First-principles data

r2SCAN+rVV10//rev-vdW-DF2 gives the reaction Rh(acac)(cod)* → Rh(cod)* + acac* on Rh(111) precovered with 10.2 H per nm² (1.57 nm² cell, acac: acetylacetonate, cod: 1,5-cyclooctadiene) (remark: the same calculation in rev-vdW-DF2 missed its lab check on clean surfaces' barriers; DFT didn't follow the whole path; the slab's lower magnetic state isn't used; the clean surface's value is doubtful) a coverage-induced shift of the transition-state energy from its clean-surface value, both relative to the gas phase of 0.31 eV.
ωB97X-D3(BJ) predicts that the transition state for the gas-phase protolysis reaction SiH₃N(CH₃)₂ + HCl → SiH₂ClN(CH₃)₂ + H₂ (singlet PES) has a forming H–H bond length of 0.89 Å and a forming-bond H-H bond order (Mayer) of 0.51.
r²SCAN predicts that an In atom (bonded to 5 O; 3.37 Å from the defect) at an O vacancy (charge +2; the missing O was bonded to 3 In; nearest metals In at 2.1 Å, In at 2.5 Å, In at 3.3 Å, In at 3.4 Å and In at 3.5 Å) in a-In₂O₃ (remark: such values missed their lab check, which had only other elements; a learned potential made the glass; includes a lasting rearrangement of the glass) has a ¹¹⁵In quadrupolar coupling constant C_Q of 293 MHz and an asymmetry ηQ of the quadrupole coupling tensor of 0.23.
r2SCAN+rVV10 on r2SCAN geometries predicts that interstitially incorporated Mg in amorphous Zr₂Al₂O₇ (Fermi level in the centre of the gap) (remark: not checked against measurements; a learned potential made the glass) has an energetically favoured charge state of 2 e.
B2GP-PLYP-D3(BJ)//ωB97X-D3(BJ) gives the gas-phase dissociative electron attachment e⁻ + SbH2(SiH3) → SbH2 + SiH3⁻ (remark: not checked against measurements) a thermochemical onset at 0 K of 1.20 eV.
B2GP-PLYP-D3(BJ)//ωB97X-D3(BJ) predicts that gaseous YF (name: yttrium monofluoride) (remark: not checked against measurements; spin-contaminated) has an electron affinity at the fixed neutral geometry of 0.13 eV.
rev-vdW-DF2 gives atomic B adsorbed on Mo(110) precovered with 10.7 F per nm² (1.12 nm² cell) (remark: this method missed its lab check on clean surfaces; the layer has a lower arrangement that the search missed) a formation energy with BH₃(g) and H₂(g) as reference states of -0.71 eV and a change in E_ads with respect to the pristine surface (positive = less strongly bound) of 0.26 eV.
r²SCAN predicts that an O atom (bonded to 1 In, 1 Ga and 1 Zn; 3.33 Å from the defect) at interstitial H (charge -1; as H on metal; nearest metals Zn at 1.7 Å, In at 2.0 Å, Ga at 2.9 Å, Zn at 2.9 Å and Zn at 3.2 Å) in a-In–Ga–Zn–O with cation ratio In:Ga:Zn = 3:1:2 (remark: not checked against measurements; a learned potential made the glass; usually not the lowest form at this charge; without the cell's charged background, about 0.2 eV higher per unit of positive charge; with the core hole its sign may differ) has an O 1s binding energy shift in the initial-state approximation, relative to the O mean in the pristine film of 0.05 eV and an O 1s binding energy shift without final-state effects, relative to the same atom in the absence of the defect of 0.13 eV.